[PBEsol+DMFT] Mn2Co3Ni3 [P4mm], copper dopant on a cobalt site (next to 4 Co, 4 Mn and 4 Ni), x_Cu = 16.7%: maximum dynamically screened moment of a d shell in the paramagnetic state = 2.972 μ_B, maximum instantaneous local moment of a d shell = 3.290 μ_B
[PBEsol+DMFT] Rb2MgMnF6 [P4/mmm] (remark: not the ground state): maximum dynamically screened moment of a d shell in the paramagnetic state = 4.914 μ_B, maximum instantaneous local moment of a d shell = 4.923 μ_B
[PBEsol+DMFT] WRu2Pt [Cmcm]: maximum dynamically screened moment of a d shell in the paramagnetic state = 0.088 μ_B, maximum instantaneous local moment of a d shell = 1.530 μ_B, effective mass enhancement = 1.131
[PBEsol+DMFT] C11b Cr2Al, molybdenum dopant on a chromium site, x_Mo = 25%: maximum dynamically screened moment of a d shell in the paramagnetic state = 0.382 μ_B, maximum instantaneous local moment of a d shell = 2.042 μ_B